DFT results

TaMo3CN3 (space group P3m1) by SevenNet-0 (machine-learned potential) (remark: without LO-TO splitting) → highest optical phonon frequency at Γ 722 1/cm
ordered LiBa₀.₅Ca₀.₅As (space group P-3m1) by GGA-PBEsol (remark: without LO-TO splitting) → highest optical phonon frequency at Γ 396 1/cm
CuAuSn (space group I4/mmm), +0.5% (001) biaxial strain by r²SCAN (remark: without LO-TO splitting) → highest optical phonon frequency at Γ 173 1/cm
ordered CaCuAs₀.₅Sb₀.₅ (space group P-6m2), +2.4% (10-10) biaxial strain by r²SCAN (remark: without LO-TO splitting) → highest optical phonon frequency at Γ 231 1/cm